DFT results

CeMoO<sub>4</sub>Cl (Pc, No. 7)
functional: r2SCAN+rVV10
spin moment at the Ce site: 0.92 μB
spin moment at the Mo site: 0.01 μB

green phase BaTm<sub>2</sub>CuO<sub>5</sub>
functional: r2SCAN+D4
remark: in its own antiferromagnetic order; 4f moments left out
net spin moment: 0.00 μ_B/atom